1. bare (110) surface of NiAl, ordered monolayer of the sulfonic acid C4H10O3S (R-SO3H → RSO3* + ½ H2, R = butyl), surface density 4.33 molecules per nm², 1 in each cell: BEEF-vdW on rev-vdW-DF2 geometries (remark: not checked against measurements) monolayer formation energy per molecule from the uncoated substrate and the vapor (negative values favorable) -1.87 eV, substrate workfunction (WF) before SAM deposition 4.93 eV
2. interface between SiO2 and Si(110), Si dangling bond (backed by three Si, a centre of the Pb family) near the interface, 0.9 Å into the Si from interface 1, total charge 0, reaction: Si• + H2S → Si-SH + H: r2SCAN (remark: one path at one site in one model; the bonds that change differ from those named; the released atom ends up bonded, not free; the products have a lower arrangement; only H's modes are counted, with one too many at the saddle; not checked against measurements) forward-barrier shift from zero-point motion with hydrogen -0.114 eV, zero-point energy correction to the forward activation energy, with deuterium -0.080 eV, ZPE(transition state) − ZPE(final state) for hydrogen -0.098 eV, ZPVE correction to the reverse reaction barrier with D -0.070 eV, reaction ZPE change, products minus reactants, with ¹H -0.015 eV, ZPE correction to the reaction energy (D) -0.011 eV
3. corundum (Al2O3), Hf–H complex (Hf_Al–H_i), overall spin moment 0 μB when the defect charge is +2, 1 μB when it is +1, metastable arrangement when it is +1: r2SCAN (remark: one charge is never the lowest (negative U); the pair isn't bound at some charges; this method missed its lab check) (2+/+) double donor level above the valence band 5.89 eV, (2+/+) double donor level below the conduction band 1.26 eV
4. Ta2AlC (P63/mmc), Ca migration by the vacancy mechanism, starting from Ca on Al's site and a vacancy of Al, whose lowest pair has Ca moved to Ta's site: r2SCAN (remark: this method missed its lab check; an upper bound; diffusion in real samples may be far faster) activation energy of diffusion with equilibrium vacancies, referenced to bulk Al 3.79 eV
5. CH3CH(CH3)OH* → CH3CH(CH3)O* + H* on Cp-precovered Ru(0001) (1.9 Cp/nm²), periodic surface cell of 1.59 square nanometres: harmonic transition-state theory on optB88-vdW//rev-vdW-DF2 (remark: the same calculation in rev-vdW-DF2 missed its lab check on clean surfaces' barriers; any barrier to entering the layer is left out; may be too fast, as any rise to the separated fragments isn't counted) log10 of the reactive sticking probability at 300 °C, assuming no blocking by the layer -0.6
6. AlN(10-10), with one NH2 on each top Al and one H on each top N, surface N atom (bonded to 2 H, and to W of the adsorbate; 2.7 Å above the adsorbate-free surface's top heavy atom) beside reacted WF6 (split into F5H2NW (with NH2 from the slab, on N) and F (on Al)), coverage 1.08 per nm²: r2SCAN on r2SCAN+rVV10 geometries (remark: other products may be lower; less sure, as electrons probably drifted into a level that the hole pulls down) QTAIM charge of N in the presence of the core hole, including the hole's charge -1.24 e
7. clean (001) face of TiSi2 in the C54 structure, intact adsorbed Ta(NMe2)5, adsorbate coverage of 0.64 per nm²: r2SCAN on r2SCAN+rVV10 geometries (remark: the thin slab distorts; the surface is metastable, as it has a lower form; at best metastable, as a reacted form is lower) Φ (with adsorbate) 2.90 eV
8. amorphous In-Zn oxide (In:Zn = 1:3), O atom (bonded to 1 In and 3 Zn; 3.52 Å from the defect) at an O vacancy with one H 4.1 Å away (charge -1; as H on metal; the missing O was bonded to 1 In and 3 Zn; the metals nearest to the vacant site are In at 1.4 Å, Zn at 1.8 Å, Zn at 2.1 Å, Zn at 2.7 Å and Zn at 3.3 Å): LAK on r2SCAN geometries (remark: such values missed their lab check; a learned potential made the glass; it may ionize in a larger cell; metals trap two of the electrons, and in HSE06 such forms are almost never as stable as charge +1; the sign means little, as η is near 1) nuclear quadrupole coupling constant C_Q of ¹⁷O -2.12 MHz